DFT results

| formula | theory | remark | result |
|---|---|---|---|
| YOF(0001) covered by Ir(110), fit 2 | r2SCAN+rVV10 with HSE06 band edges | this method failed a lab check: a barrier's change between two metals on one substrate | electron injection barrier 3.28 eV; hole injection barrier 3.38 eV |
| MoSe2(0001) covered by Ni3Ge(111) | r2SCAN+rVV10 with HSE06 band edges | this method failed a lab check: a barrier's change between two metals on one substrate | electron injection barrier 0.541 eV; hole injection barrier 0.860 eV |
| YF3(111) (β-YF3 type) with a NiAl(110) overlayer | r2SCAN+rVV10 with HSE06 band edges | - | electron injection barrier 3.53 eV |
| Si(111) covered by Ti3Al(0001) | r2SCAN+rVV10 with HSE06 band edges | this method failed a lab check: a barrier's change between two metals on one substrate | electron injection barrier 0.431 eV; hole injection barrier 0.685 eV |
| 1L-PdSe2 on a VSe2 electrode | r2SCAN+rVV10 with HSE06 band edges | this method failed a lab check: a barrier's change between two contacts, against spectra | electron injection barrier 1.45 eV; hole injection barrier 0.791 eV |
| Im-3m Ta(110) on P-3m1 CaMg2As2(0001), fit 3 | r2SCAN+rVV10 with HSE06 band edges | this method failed a lab check: a barrier's change between two metals on one substrate | electron injection barrier 0.415 eV; hole injection barrier 1.43 eV |
| PtO2(100) covered by Cu(110), fit 2 | r2SCAN+rVV10 with HSE06 band edges | this method failed a lab check: a barrier's change between two metals on one substrate | electron injection barrier 0.966 eV; hole injection barrier 1.15 eV |
| KAgO(110) covered by hexagonal C(0001) | r2SCAN+rVV10 with HSE06 band edges | this method failed a lab check: a barrier's change between two metals on one substrate | electron injection barrier 2.13 eV; hole injection barrier 0.834 eV |